Simulation summary

Formula; Space group; Method; Colour CIELAB (L*); Colour CIELAB (a*); Colour CIELAB (b*); Colour CIELAB (C*)
Zr-Zn-Sn compound Zr2Zn3Sn; Fmmm; r2SCAN meta-GGA; 74; 3; 4; 5
Y6SbS5; C2/m; r2SCAN meta-GGA; 65; 26; 30; 40
La-Fe-In compound La6FeIn2; I4/mmm; r2SCAN meta-GGA; 80; -4; 1; 4
V-Mn-Ni-Pt compound VMnNiPt; Pmmm; r2SCAN meta-GGA; 85; -2; 4; 5
sodium copper selenide Na2CuSe2; Cmc2_1; r2SCAN meta-GGA; 38; 5; 11; 13
LaPtCu4; P-6m2; r2SCAN meta-GGA; 78; 3; 2; 4
Ba2Pt4AgBi3; P-4m2; r²SCAN+rVV10; 77; -2; 9; 10
La-Rh-Zn compound La2RhZn; P2_1/m; r2SCAN meta-GGA; 76; 4; 0.00; 4
radium calcium arsenide RaCaAs2; P-6m2; r²SCAN+rVV10; 60; 1; 0.00; 1
Ta5VRh2; P-4m2; r2SCAN meta-GGA; 85; -3; 1; 3
AuAsTe4; C2/m; r²SCAN+rVV10; 93; 2; 3; 3
Sr-In compound Sr2In; Pnma; r2SCAN meta-GGA; 80; -6; 7; 9
Ca-Ga-Al compound Ca3Ga3Al2; Cmcm; r2SCAN meta-GGA; 80; 1; 0.00; 1
gallium osmium oxide GaOsO4; I4_1md; r2SCAN meta-GGA; 63; 16; 24; 29
YPd7Ge2; I4/mmm; r2SCAN meta-GGA; 79; -2; 2; 3
Ba2Ag4SbAs3; P-4m2; r2SCAN meta-GGA; 66; -6; -6; 8
Zr-Mo compound Zr3Mo; Imm2; r2SCAN meta-GGA; 78; 1; -1; 2
Cu2AuSiS4; I-42m; r2SCAN meta-GGA; 48; -2; -12; 12
Ca-Y-Ni-Ga compound Ca2YNi4Ga2; C2/m; r2SCAN meta-GGA; 79; 1; 2; 2
Pd-Cu-Au compound PdCu2Au; I4/mmm; r2SCAN meta-GGA; 82; 1; 5; 5
nickel indium sulfide Ni3In2S2; R-3m; r2SCAN meta-GGA; 71; -2; 4; 4
Sr-Ag-Zn compound SrAg2Zn2; I4/mmm; r2SCAN meta-GGA; 91; -1; 1; 2
zirconium cobalt germanide ZrCo6Ge6; Immm; r2SCAN meta-GGA; 73; 0.00; -2; 2
In6SnBi; P4/mmm; r2SCAN meta-GGA; 93; 0.00; 0.00; 1